DFT results

compound, symmetry, system, theory, remark, result
"calcium- and hafnium-codoped wurtzite Al0.75Sc0.25N, with 2.08% and 2.08% of cation sites occupied, respectively", -, "σ = 0, Al34Sc12HfCaN48 SQS (one configuration), homogeneous P reversal, wurtzite → h-BN-like → inverted wurtzite", PBEsol, the same calculation in r2SCAN+rVV10 missed its lab check; real films switch at far lower fields, "ideal coercive field from the steepest point of the switching energy profile, forward 12.9 MV/cm; intrinsic coercive field from max. dE/dP along the path, backward switching 12.0 MV/cm"
gas-phase dissociation SiMe2(NH2)2 → SiMe(NH2)2 + CH3, -, -, B2GP-PLYP-D3(BJ)//ωB97X-D3(BJ), not checked against measurements, bond dissociation energy (BDE) at 0 K 3.87 eV
"amorphous mixed oxide of indium, gallium and zinc in the atomic proportions 4:1:1", -, "O atom (bonded to 3 In; 3.61 Å from the defect) at an O vacancy holding one H (charge +1; as H on metal; the missing O was bonded to 2 In and 1 Ga; nearest metals In at 2.0 Å, In at 2.2 Å, Ga at 2.9 Å, In at 3.3 Å and In at 3.9 Å)", r2SCAN, such values missed their lab check; a learned potential made the glass; includes a lasting rearrangement of the glass, ¹⁷O quadrupole coupling constant (C_Q) 5.49 MHz; electric-field-gradient (EFG) asymmetry η 0.38
gas-phase reaction Ga(nPr)Cl2 → GaCl2 + nPr, -, -, ωB97M-V//PBE0-D3(BJ), not checked against measurements, bond dissociation enthalpy at 298 K 301.8 kJ mol⁻¹; Gibbs free energy change of the reaction at 298 K and 1 bar 247 kJ mol⁻¹; Gibbs free energy change of the reaction at 500 K and 1 bar 208 kJ mol⁻¹; Gibbs free energy change of the reaction at 700 K and 1 bar 170 kJ mol⁻¹
clean (110) surface of molybdenum, -, "surface Mo atom (bonded to 10 Mo, and to F of the adsorbate; 0.1 Å above the adsorbate-free surface's top heavy atom) beside intact adsorbed HF, surface concentration Γ = 0.89 nm⁻²", PBEsol ΔSCF on r2SCAN+rVV10 geometries, "its lab check passed, but had no case like this; at best metastable, as a reacted form is lower", "Mo 3d5/2 BE (vs. EF, one-point calibration to experiment) 227.81 eV; Mo 3d5/2 core-level shift with respect to the substrate line -0.08 eV"
a-Al2O3 with an OH site density of 7.2 sites/nm², -, "reaction O-[C3H9Si]* + AlMe3 → O-AlMe2* + [C3H9Si]Me (AlMe3 = trimethylaluminium) at a full inhibitor layer of (dimethylamino)trimethylsilane (bound by SiMe3(NMe2) + H* → SiC3H9* + C2H7N; 2.7 per nm²), less one molecule per cell,, A = 1.11 nm², P = 10 Pa", transition-state theory on r2SCAN+rVV10, "not checked against measurements; from a constrained structure, not a true saddle; one patch of a glass that a learned potential made; the slab has a lower form; with estimated vibrations", "log10 of the prefactor of the reaction from the adsorbed state in s⁻¹ at 250 °C 13.1; log k (base 10, k in s⁻¹) for the surface reaction from the adsorbed state at 250 °C -6.9"
Si(110) (rest of the surface covered with H), -, "reaction F* + H* → HF(g) (recombinative desorption) at two bonded surface atoms (Si-F and Ge-H), cell area 1.25 nm²", r2SCAN+rVV10, "its k-points omit Γ, so the gap may be too wide", "lowest unoccupied orbital energy of the slab on the vacuum scale after the step, once any gaseous product has left -4.13 eV"
Al substitution for Ti at the (131) TB of C54 TiSi2, -, "0.73 nm² of boundary area per solute atom, cell axes in order of increasing length a, b, c", RPBE, not checked against measurements, "solute-induced change in the work of separation per solute atom in the Rice-Wang model, solute staying where cleavage leaves it (negative = embrittling) -0.35 eV"
am-Ga2O3, -, "Ga atom (neighbours O at 1.85, 1.90, 1.93, 1.96 and 2.13 Å; nearest metal Ga at 2.78 Å; 4.44 Å from the defect) at an O vacancy (charge +1; the missing O was bonded to 2 Ga; nearest metals Ga at 1.8 Å, Ga at 1.9 Å, Ga at 2.6 Å, Ga at 3.6 Å and Ga at 3.6 Å)", HSE06 on r2SCAN geometries, a learned potential made the glass; the structure isn't a minimum in HSE06; this form is never the stable one in HSE06, local s spin magnetization inside the PAW sphere 0.002 electrons; p-orbital spin population in the atom's PAW sphere 0.001 electrons; d-orbital spin population in the atom's PAW sphere 0.001 electrons
reaction tmm* → CH2C(CH)CH2* + H* on Al-terminated RuAl(100), -, tmm: trimethylenemethane, rev-vdW-DF2, not checked against measurements, reaction energy at infinite separation of the adsorbed species 0.74 eV
Si2ON2, Cmc21, Li on Si's site, DD-RSH-CAM, -, Li–O nearest-neighbour bond length for charge -2 1.73 Å; off-center displacement of Li (charge state -2) 0.19 Å; Li–O nearest-neighbour bond length for charge -3 1.76 Å; off-center displacement of Li (charge state -3) 0.11 Å
O vacancy near the amorphous-Al2O3/bixbyite-In2O3(001) interface, -, "0.0 Å into the bixbyite In2O3 from interface 1, total charge 0, reaction: the O vacancy + H2 → 2 H on its cations", r2SCAN, one path at one site in one model; not checked against measurements, activation barrier in the forward direction 0.82 eV; reverse activation energy 0.95 eV; energy change of the reaction (products minus reactants) -0.13 eV